Computed values

Formula, Space group, Theory, Result
monoclinic Na₂Pb(C₂O₄)₂, C2/c, "the study of doping limits (r2SCAN, against HSE06's band edges)", n-type doping limit below the conduction-band bottom 1.49 eV
Y2MgTe4, Fd-3m, "the study of doping limits (r2SCAN+rVV10, against HSE06's band edges)", n-type doping limit below the conduction-band bottom -0.75 eV; p-type doping limit above the valence-band top 0.01 eV; higher doping limit 0.01 eV